Calculated properties

* Rh7Cd [Fm-3m]: PBEsol enthalpy of formation 0.0 eV/atom